DFT results

At the PBE level, CsBiF6 in R-3 (+3.6% shear strain between [1-100] and [0001]) shows a computed minimum direct band gap of 2.924 eV.
According to PBE+D3, trigonal PbGeCS in No. 156 (biaxially strained by -0.5% in the (0001) plane) has a volume of 21 Å3/atom.
At the PBEsol level, tetragonal Ca₂FeNbO₆ in No. 123 shows an average DOS within approximately ±0.2 eV of the Fermi level of 0.292 states/eV per atom, a spin polarization ratio near the Fermi energy of -56.10 % and a maximum site-projected spin moment of 2.290 μB.
At the HSE06@PBE level, tetragonal In₂GaAl₃P₆ in No. 115 (ε_biax = -3% in the (110) plane, all other strains zero) shows a computed bandgap energy of 2.0 eV.